Calculated properties

* Cs3F10RbSb2 (space group Amm2, No. 38): TPSSh (remark: doubtful: it includes the strain energy of another functional's geometry) excess enthalpy over a mechanical mixture of Cmcm Rb2SbF5 and Cmcm Cs2SbF5 0.876 meV per atom